cubic BAs in F-43m, interstitial P, charge -1 | DFT-PBEsol (remark: from a small supercell, whose images affect the defect strongly) | distance from P to As (the 2nd nearest As): 2.58 Å | stretching force constant between P and As (the 2nd nearest As): 3.8 eV/Å² | distance from P to As (the 3rd nearest As): 2.65 Å | stretching force constant between P and As (the 3rd nearest As): 3.8 eV/Å²